DFT results

Crystal & Space group & Method & Remark & Result & expt. \\
\hline
HfW2 on 6H-SiC(0001) & - & DFT-r2SCAN & - & energy per unit interface area 0.63 J m-2 & - \\
Fd-3m La2Zr2O7(110) on Fm-3m Pd(110) & - & r2SCAN+rVV10 & this method missed its lab check & bulk-crystal DC dielectric constant of the film material in the thickness direction 28.1; bulk high-frequency dielectric constant of the film material along the film normal 4.48 & - \\
yttrium nitride (100) [Fm-3m] covered by K3OI (100) [Pm-3m] & - & r2SCAN+rVV10 & - & work of separation W_sep 0.84 J m-2; closest atomic contact across the interface 2.19 Å; interfacial dipole -1.99 eV & - \\
rhodium monotelluride/4H-SiC (000-1) interface & - & r2SCAN with HSE06 band edges & this method failed its lab check & n-type barrier height 1.71 eV; p-type barrier height 1.43 eV & - \\
tetragonal CuAlS2 & I-42d & dielectric-dependent hybrid r2SCAN & - & calculated band gap with SOC 3.46 eV & CuAlS2 (chalcopyrite, I-42d): band gap 3.49 eV \\
CdMgSe (68.75% Cd)/ZnCdSe (6.25% Zn) on a (001) CdSe substrate & - & HSE06+SOC & - & conduction band lineup (Zn0.0625Cd0.9375Se measured from Cd0.6875Mg0.3125Se) -0.328 eV; valence band lineup (Cd0.6875Mg0.3125Se measured from Zn0.0625Cd0.9375Se) -0.191 eV; calculated band gap Eg of Cd0.6875Mg0.3125Se 1.917 eV; calculated band gap Eg of Zn0.0625Cd0.9375Se 1.398 eV & - \\
crystalline NbRh on amorphous Al2O3 with 2 O/nm² between them & - & r2SCAN with HSE06 band edges & a learned potential made the glass; doubtful & p-type barrier height 3.705 eV & - \\
MgSTe (25% Te)/HgZnSe (37.5% Hg) on a (001) Hg0.375Zn0.625Se substrate & - & HSE06+SOC & - & conduction band lineup (Hg0.375Zn0.625Se measured from MgS0.75Te0.25) -1.469 eV; valence band lineup (MgS0.75Te0.25 measured from Hg0.375Zn0.625Se) -0.507 eV; calculated band gap Eg of MgS0.75Te0.25 3.109 eV; calculated band gap Eg of Hg0.375Zn0.625Se 1.133 eV & - \\
P42/n Zr3Si(100) on I41/amd TiO2(112) & - & r2SCAN+rVV10 & - & closest atomic contact across the interface 1.84 Å; interfacial dipole -1.75 eV & - \\
crystalline W3YN4/a-Al2O3 interface & - & r2SCAN with HSE06 band edges & a learned potential made the glass; doubtful & p-type barrier height 4.629 eV & - \\
P-3m1 SiTe2(0001) on P-3m1 PtS2(0001) & - & r2SCAN+rVV10 with HSE06 band edges & this method failed a lab check: a barrier's change between two metals on one substrate & n-type barrier height 0.38 eV; p-type barrier height 0.82 eV & - \\
Ca-doped Ag at 400 K & - & DFT-r2SCAN & - & ΔG_seg at grain boundaries -0.534 eV; E_seg,min -0.700 eV; solute misfit volume 10.426 Å^3 & - \\
film of holmium (10-11) [P63/mmc] on phosphorus (010) [Cmce] & - & r2SCAN+rVV10 with HSE06 band edges & this method failed a lab check: a barrier's change between two metals on one substrate; 4f levels left out & n-type barrier height 0.29 eV; p-type barrier height 0.11 eV & - \\
Im-3m Fe(111) on R-3m TlErS2(0001) & - & r2SCAN+rVV10 & - & closest atomic contact across the interface 2.57 Å; interfacial dipole 1.01 eV & - \\
PZT 50/50 (100) [I4mm] [perovskite (110)] covered by Hf3AlN (001) [Cmcm] & - & r2SCAN+rVV10 & - & closest atomic contact across the interface 2.07 Å; interfacial dipole 0.25 eV & - \\
Ia-3 Sc2O3(110) on Fm-3m HfO2(110) & - & r2SCAN+rVV10 with HSE06 band edges & - & valence band lineup (Sc2O3 measured from HfO2) -0.44 eV; conduction band lineup (Sc2O3 measured from HfO2) -0.19 eV & - \\
Mo3Pd/a-HfO2 interface & - & DFT-r2SCAN & a learned potential made the glass & workfunction of the detached gate metal 4.126 eV; work of separation with slabs frozen at the interface geometry 2.337 J m-2 & - \\
IrGe/indium arsenide (100) interface & - & DFT-r2SCAN & - & energy per unit interface area 0.87 J m-2 & - \\
Na(110) on Ga2O3(010) (β-gallia structure) & - & r2SCAN+rVV10 & - & vertical distance across the interface 0.14 Å & - \\
Ba3Si/a-ZrO2 interface & - & DFT-r2SCAN & a learned potential made the glass; this method failed a lab check: effective work function on HfO₂ & gate electrode EWF 3.561 eV & - \\
bismuth selenide (0001) [R-3m] covered by cadmium sulfide (111)A [F-43m] & - & r2SCAN+rVV10 & - & work of separation W_sep 0.38 J m-2; closest atomic contact across the interface 2.98 Å; interfacial dipole 0.40 eV & - \\
GaS on ZrS3 & - & r2SCAN+rVV10 with HSE06 band edges & this method failed a lab check: barrier for holes & valence band lineup (ZrS3 measured from GaS) 0.201 eV & - \\
magnesium germanide (111) [Fm-3m] covered by HfMo2 (111) [Fd-3m] & - & r2SCAN+rVV10 & - & closest atomic contact across the interface 2.64 Å; interfacial dipole 2.08 eV & - \\
In0.0625Al0.9375As0.3125Sb0.6875/AlGaSb (93.75% Al) on a (001) GaSb substrate & - & HSE06+SOC & - & conduction band lineup (Al0.9375Ga0.0625Sb measured from In0.0625Al0.9375As0.3125Sb0.6875) 0.128 eV; valence band lineup (In0.0625Al0.9375As0.3125Sb0.6875 measured from Al0.9375Ga0.0625Sb) -0.116 eV; calculated band gap Eg of In0.0625Al0.9375As0.3125Sb0.6875 1.411 eV; calculated band gap Eg of Al0.9375Ga0.0625Sb 1.423 eV & - \\